{"formula": "low-density non-crystalline InGaZnO₄ (mass density 5.53 g/cm³)", "case": "O atom (neighbours Ga at 1.91 Å (which has 5 O), Zn at 2.01 Å (4 O), Zn at 2.03 Å (4 O), Zn at 2.19 Å (5 O)), defect-free, melt-quenched sample 5", "xc": "HSE06 ΔSCF on r²SCAN geometries", "remark": "not checked against measurements; a learned potential made the glass", "core-level O 1s binding-energy shift (relative to its element's mean in the defect-free film) [eV]": 0.11}
{"formula": "amorphous HfO2 between TaN(001) electrodes with 4.8 more O per nm²", "case": "O atom (bonded to 2 Hf at 2.01 to 2.10 Å and 1 Ta at 2.38 Å; 1.8 Å from the defect's centre; 2.2 Å into the amorphous HfO2 from the electrode's outer plane) at an O vacancy (3.8 Å into the amorphous HfO2 from the electrode's outer plane) in a stack", "xc": "PBEsol ΔSCF on r²SCAN geometries", "remark": "atoms' shifts narrowly missed their lab check; one small model of the interface; the stack has a lower, rebuilt form; the shift's zero is unsure by a few tenths of an eV", "core-level O 1s binding-energy shift (relative to the mean line 3 to 5.5 Å from the metal in the amorphous HfO2 without the defect) [eV]": -0.05, "initial-state part of the O 1s shift (relative to the mean line 3 to 5.5 Å from the metal in the amorphous HfO2 without the defect) [eV]": 0.30, "final-state (screening) part of the O 1s shift (relative to the mean line 3 to 5.5 Å from the metal in the amorphous HfO2 without the defect) [eV]": -0.35}
{"formula": "Si(001) with an overlayer of SiO₂ (model 2)", "case": "O atom (bonded to 2 Si at 1.63 to 1.65 Å with an angle of 143°; 4.8 Å from the defect's centre; 0.6 Å into the amorphous SiO2 from the interface) at a regular Si-Si bond with added S (charge 0; 1.6 Å into the Si from the interface) in a stack", "xc": "HSE06 ΔSCF", "remark": "atoms' shifts narrowly missed their lab check; one small model of the interface; the passivant doesn't stay bonded at the defect; the named bond stays whole, and another breaks", "core-level O 1s binding-energy shift (relative to the same atom without the defect) [eV]": -0.12}
{"formula": "TiN(001)/m-HfO₂(010)/TiN(001) (+3.7 O/nm²)", "case": "O atom (bonded to 1 Ti at 1.96 Å and 2 Hf at 2.02 to 2.04 Å; 0.1 Å from the defect's centre; 1.9 Å into the monoclinic HfO2(010) from the electrode's outer plane) at an O vacancy (2.0 Å into the monoclinic HfO2(010) from the electrode's outer plane) in a stack", "xc": "LAK ΔSCF on r²SCAN geometries", "remark": "atoms' shifts narrowly missed their lab check; one small model of the interface; includes a wider rearrangement of the stack; atoms move off their sites; the defect has rebonded away from its first site", "core-level O 1s binding-energy shift (relative to the same atom without the defect) [eV]": -0.43}
{"formula": "amorphous Ga-Zn oxide (Ga:Zn = 1:5)", "case": "O atom (of those within 4 Å) whose 1s level changes most at an O vacancy holding one H (charge +1)", "xc": "LAK ΔSCF on r²SCAN geometries", "remark": "not checked against measurements; a learned potential made the glass; without the cell's charged background, about 0.2 eV higher per unit of positive charge; some sites include a lasting rearrangement of the glass", "core-level O 1s binding-energy shift (relative to its element's mean in the defect-free film, mean over 6 sites) [eV]": 0.19, "core-level O 1s binding-energy shift (relative to its element's mean in the defect-free film, lowest of 6 sites) [eV]": -0.51, "core-level O 1s binding-energy shift (relative to its element's mean in the defect-free film, highest of 6 sites) [eV]": 0.83}
{"formula": "amorphous Al₂O₃ capped with amorphous ZrO₂", "case": "O atom (bonded to 2 Al at 1.75 to 1.81 Å and 1 Zr at 2.11 Å; 2.2 Å from the defect's centre; 1.2 Å into the amorphous Al2O3 from the interface) at interstitial H (charge -1; 0.1 Å into the amorphous Al2O3 from the interface) in a stack", "xc": "PBEsol ΔSCF on HSE06 geometries", "remark": "atoms' shifts narrowly missed their lab check; one small model of the interface; includes this model's interface dipole", "core-level O 1s binding-energy shift (relative to the mean line inside the amorphous ZrO2 without the defect) [eV]": 0.17, "initial-state part of the O 1s shift (relative to the mean line inside the amorphous ZrO2 without the defect) [eV]": -0.64, "final-state (screening) part of the O 1s shift (relative to the mean line inside the amorphous ZrO2 without the defect) [eV]": 0.81}
{"formula": "beta-silicon nitride", "case": "O substituting for N adjacent to O substituting for N (O(N)–O(N)), charge 0, on the N site with 3 Si at 1.73 to 1.74 Å, atom: O with 2 Si at 1.63 to 1.66 Å, part of the defect", "xc": "r²SCAN ΔSCF", "remark": "such values missed their lab check", "core-level O 1s binding-energy shift (relative to O on N's site at charge +1) [eV]": -2.07, "initial-state part of the O 1s shift (relative to O on N's site at charge +1) [eV]": -2.39, "final-state (screening) part of the O 1s shift (relative to O on N's site at charge +1) [eV]": 0.32}
{"formula": "rutile titanium dioxide", "sg": "#136", "case": "Zn substituting for Ti (Zn(Ti)), charge 0, atom: O with 1 O at 1.48 Å and 3 Ti at 2.08 to 2.22 Å, 4.3 Å from the defect", "xc": "PBEsol ΔSCF on r²SCAN geometries", "remark": "such values missed their lab check; less sure, as charge may have moved towards the hole", "core-level O 1s binding-energy shift (relative to the perfect crystal) [eV]": 2.50}
{"formula": "hydroxyl-covered monoclinic ZrO₂(1̄11) with a bridging OH density of 4.5 × 10¹⁴ cm⁻²", "case": "O atom (in CH3O3S; bonded to S; accepting an H bond from O) of reacted MeSO3H (split into CH3O3S (on Zr) and H (on O)), θ = 0.75 nm⁻²", "xc": "PBEsol ΔSCF on r²SCAN+rVV10 geometries", "remark": "not checked against measurements; other products may be lower", "core-level O 1s binding-energy shift (relative to O bonded to S in gaseous MeSO3H) [eV]": -1.44}
{"formula": "(0001)-oriented α-Al₂O₃ with its surface hydroxylated to 15.3 bridging OH per nm²", "case": "O atom (in C12H27HfO3; bonded to C and Hf; accepting an H bond from O; O-C 1.41 Å, O-Hf 2.01 Å) of the adsorbed product of the step O-H* + Hf(OtBu)4 → O-Hf(OtBu)3* + tBuOH, θ = 0.73 nm⁻²", "xc": "r²SCAN ΔSCF on r²SCAN+rVV10 geometries", "remark": "not checked against measurements; the product may have lower forms", "core-level O 1s binding-energy shift (relative to O bonded to C and Hf in gaseous Hf(OtBu)4) [eV]": -1.88, "initial-state part of the O 1s shift (relative to O bonded to C and Hf in gaseous Hf(OtBu)4) [eV]": -1.15, "final-state (screening) part of the O 1s shift (relative to O bonded to C and Hf in gaseous Hf(OtBu)4) [eV]": -0.73}
{"formula": "hafnium silicate (HfSiO₄)", "sg": "#141", "case": "H interstitial adjacent to a vacant Hf site (Hᵢ–Va(Hf)), charge -3, atom: O with 1 H at 0.98 Å, 1 Si at 1.64 Å and 1 Hf at 2.25 Å, 1.0 Å from the defect", "xc": "PBEsol ΔSCF on r²SCAN geometries", "remark": "such values missed their lab check", "core-level O 1s binding-energy shift (relative to the perfect crystal) [eV]": 0.83}
{"formula": "bare, unpassivated NiSi(010) (space group No. 62, Pnma setting, b shortest)", "case": "O atom (bonded to H and C, and to Ni of the surface) of intact adsorbed CF3COOH, θ = 0.89 nm⁻²", "xc": "RPBE ΔSCF on r²SCAN+rVV10 geometries", "remark": "not checked against measurements; the thin slab distorts; the surface is metastable, as it has a lower form; at best metastable, as a reacted form is lower", "core-level O 1s binding-energy shift (relative to O bonded to H and C in gaseous CF3COOH, after adding the adsorbate-free surface's work function) [eV]": -3.50}
{"formula": "monoclinic hafnium oxide", "sg": "#14", "case": "vacant O site adjacent to La substituting for Hf (Va(O)–La(Hf)), charge +1, on the O site with 3 Hf at 2.04 to 2.14 Å, atom: O with 2 Hf at 1.99 to 2.09 Å and 1 La at 2.21 Å, 2.2 Å from the defect", "xc": "r²SCAN ΔSCF", "remark": "such values missed their lab check", "core-level O 1s binding-energy shift (relative to the same site in the perfect crystal) [eV]": -0.19, "core-level O 1s binding-energy shift (relative to the mean over O's sites in the perfect crystal) [eV]": -0.43, "initial-state part of the O 1s shift (relative to the same site in the perfect crystal) [eV]": -0.18, "final-state (screening) part of the O 1s shift (relative to the same site in the perfect crystal) [eV]": -0.01}
{"formula": "amorphous In-Zn-O with In:Zn = 1:3", "case": "O atom (neighbours Zn at 1.99 Å (which has 4 O), In at 2.06 Å (4 O), In at 2.18 Å (5 O), In at 2.44 Å (5 O); 2.7 Å from the defect) at an O vacancy (charge 0; the missing O was bonded to 2 In and 1 Zn; nearest metals Zn at 1.6 Å, In at 1.9 Å, In at 2.3 Å, Zn at 2.7 Å and Zn at 3.1 Å)", "xc": "HSE06 ΔSCF on r²SCAN geometries", "remark": "not checked against measurements; a learned potential made the glass; it may ionize in a larger cell", "core-level O 1s binding-energy shift (relative to its element's mean in the defect-free film) [eV]": -0.19}
{"formula": "OH-terminated α-cristobalite SiO₂(101) bearing 4.9 single Si–OH groups per square nanometer", "case": "O atom (in C6H18HfN3OZn; bonded to Hf and Zn; accepting an H bond from O) of the adsorbed product of the step Zn-O-H* + Hf(NMe2)4 → Zn-O-Hf(NMe2)3* + HNMe2 (earlier: ZnMe2 binds at O-H and loses Me as CH4, then H2O replaces the grafted group's Me with OH, releasing CH4), θ = 0.61 nm⁻²", "xc": "HSE06 ΔSCF on r²SCAN+rVV10 geometries", "remark": "not checked against measurements; the product may have lower forms", "core-level O 1s binding-energy shift (relative to O bonded to 2 H in gaseous H2O) [eV]": -4.41}
{"formula": "amorphous indium gallium zinc oxide with an atomic ratio of In:Ga:Zn = 2:3:1", "case": "O atom (neighbours Ga at 1.79 Å (which has 4 O), In at 2.09 Å (6 O); 3.47 Å from the defect) at an O vacancy (charge +2; the missing O was bonded to 1 In, 1 Ga and 1 Zn; nearest metals In at 2.8 Å, Zn at 2.9 Å, Ga at 3.1 Å, In at 3.3 Å and Ga at 3.5 Å)", "xc": "r²SCAN ΔSCF", "remark": "not checked against measurements; a learned potential made the glass; includes a lasting rearrangement of the glass; without the cell's charged background, about 0.2 eV higher per unit of positive charge", "core-level O 1s binding-energy shift (relative to its element's mean in the defect-free film) [eV]": -0.40}